DFT results

Na₂TcCl₂F₄ (C2/m)
functional: r2SCAN
principal component of the electric field gradient at the sodium site: -1.14 ×10²¹ V/m²
asymmetry parameter η of the Na EFG tensor: 0.71
abs(CQ) for Na: 2.87 MHz
highest pure quadrupole resonance frequency of sodium: 1.55 MHz
principal component of the electric field gradient at the technetium site: 6.21 ×10²¹ V/m²
asymmetry parameter η of the Tc EFG tensor: 0.33